First-principles data

GGA-PBEsol run on TiVN (P4/nmm), (1 0 0) surface, 4.5 Å thick finished: surface energy = 2.9 J/m2
vdW-DF-cx run on SnPtS4 (P-3m1), Se atom occupying a S lattice site (Se_S) (site 1 of 4), on 1 of 24 sublattice sites (remark: doubtful: it includes the strain energy of another functional's geometry) finished: substitution energy = 0.4 eV
PET-OMat-S+D3(BJ) (machine-learned potential) run on ordered Cd0.5Zn0.5S (I-4m2), Te atom occupying a S lattice site (Te_S) (next to 2 Cd and 2 Zn), on 1 of 16 sublattice sites finished: substitution energy = 1.2 eV
HSE run on ZnPbTi4N2 (P-6m2), Co substituting for Ti (site 2 of 2), 1 in 16 (remark: doubtful: it includes the strain energy of another functional's geometry) finished: substitution energy = 3.0 eV
evGW0@r2SCAN run on PtSe2Br2 (C2/m) finished: computed smallest direct gap = 1.875 eV
r²SCAN run on CoAl3 (P6_3/mmc), (0001) surface, 15.0 Å thick finished: density of states within about 0.2 eV of the Fermi level = 0.474 states/eV per atom
PET-MAD-S 1.6+D3(BJ) (machine-learned potential) run on ZnAs2F12 (P-1) finished: lowest optical phonon at the zone centre (negative if imaginary) = 66.43 cm⁻¹
r2SCAN+rVV10 run on InSnCrF6 (P3), nanosheet, 1L (remark: doubtful) finished: magnetic moment = 0.3 μB/atom
HSE run on Ca2LaNbO6 (R3), P atom occupying an O lattice site (P_O) (next to 2 Ca, 1 La and 1 Nb), on 1 of 18 sublattice sites finished: mean distance from the doped site to its 4 nearest neighbours = 2.915 Å, change in volume per atom = 7.597 %
MS0 run on Ga5AlP2As4 (P3m1), neutral P interstitial, 36-atom cell, from the pure elements (remark: doubtful: it includes the strain energy of another functional's geometry) finished: formation energy = 3.0 eV
GGA-PBEsol run on Mg2Y3Al (P-3m1), Cd atom occupying a Mg lattice site (Cd_Mg), on 1 of 12 sublattice sites finished: density of states within about 0.4 eV of the Fermi level = 0.865 states/eV per atom
PET-OMat-S (machine-learned potential) run on RhKCs2F6 (Fm-3m, #225), Rb atom occupying a K lattice site, 1 out of 4 finished: substitution energy = 0.3 eV
r2SCAN+D3(BJ) run on 6R-TaS2 (R3m), Sb atom occupying a S lattice site (Sb_S) (site 1 of 4), on 1 of 16 sublattice sites (remark: doubtful: the cells may differ in a second way, such as a distortion that only some of them made, so their differences needn't come from the stated change) finished: density of states within about 0.4 eV of the Fermi level = 0.490 states/eV per atom
mBEEF run on Sn3Ge4Se2Te5 (Cm) (remark: doubtful: it includes the strain energy of another functional's geometry) finished: formation energy = -0.1 eV/atom
HSE run on Pd6BC (P312) finished: density of states within about 0.4 eV of the Fermi level = 0.290 states/eV per atom
r2SCAN+SOC run on TaWC (P-3m1), neutral Ta vacancy (V_Ta) (site 1 of 2), 48-atom supercell finished: density of states within about 0.4 eV of the Fermi level = 0.383 states/eV per atom
DFT-LDA run on ScHf4Rh5 (P4/mmm), (110) surface, 4.6 Å film (remark: doubtful: it includes the strain energy of another functional's geometry) finished: surface energy = 1.9 J/m2
optB88-vdW run on Ti6Ir7Al16 (Fm-3m), Ta atom occupying a Ti lattice site (Ta_Ti), on 1 of 6 sublattice sites (remark: doubtful: it includes the strain energy of another functional's geometry) finished: substitution energy = 0.3 eV
MACE-MPA-0 (machine-learned potential) run on CoSi (P2_1/c), (1 0 0) surface, 7.6 Å thick finished: surface energy = 2.0 J/m2
GGA-PBEsol run on Bi3SbSe3 (P21/m), As substituting for Bi (next to 1 Sb and 5 Se), 1 in 12 finished: substitution energy = 0.7 eV
r2SCAN+D3(BJ) run on Si2Te2I (P-1), nanosheet, 4 layers thick finished: cleavage energy = 0.2 J/m2
DFT-LDA run on α-PbO2-type GeO2 (Pbcn) finished: electron effective mass = 0.23 m_e
r²SCAN run on Sc2In2GaN5 (R-3m), neutral N vacancy (V_N) (next to 6 In), 30-atom supercell finished: computed widest gap near the Fermi level = 1.070 eV, computed gap between filled and empty levels = 0.000 eV
HSE run on NiAgAl2 (P4/mmm), Fe atom occupying a Ni lattice site (Fe_Ni), on 1 of 8 sublattice sites (remark: doubtful) finished: net spin moment of the cell = 2.18 μB
GGA-PBEsol run on Cd2HgSe2Te (Cm), (0 1 0) surface, 8.8 Å thick finished: ionization potential = 5.4 eV
rMS-RPBEl run on LiVF4 (Cmmm), (1 0 0) surface, 9.6 Å thick finished: density of states within about 0.2 eV of the Fermi level = 0.311 states/eV per atom, spin polarisation near the Fermi level = 100 %, largest spin moment on one atom = 2.066 μB
optB88-vdW run on HfZr2Rh2NiAl3 (Cm) finished: density of states within about 0.4 eV of the Fermi level = 0.541 states/eV per atom
GGA-PBEsol run on Sr3MgIn (Cmcm) finished: density of states within about 0.2 eV of the Fermi level = 0.691 states/eV per atom, shear modulus (Hill average) = 14.67 GPa, Young's modulus (Hill average) = 35.70 GPa, Poisson's ratio (Hill average) = 0.217, longitudinal speed of sound in a polycrystal = 3.344 km/s, transverse speed of sound in a polycrystal = 2.011 km/s
HSE run on Ta7Cr6 (R-3m), (10-11) surface, 12.6 Å thick (remark: doubtful: it includes the strain energy of another functional's geometry) finished: surface energy = 3.3 J/m2
MACE-MPA-0+D3(BJ) (machine-learned potential) run on YSiO (R-3m), neutral N in an interstitial position (N_i), 24-atom simulation cell, with respect to the elemental phases finished: formation energy = 0.1 eV
rVV10 run on MnPdTe2 (R3m), nanosheet, 2 layers thick (remark: doubtful) finished: work function = 4.9 eV
MACE-MPA-0 (machine-learned potential) run on Pd3Au2Cu3 (Pmmm), Mn atom occupying a Pd lattice site (Mn_Pd) (site 2 of 3), on 1 of 12 sublattice sites finished: substitution energy = 0.1 eV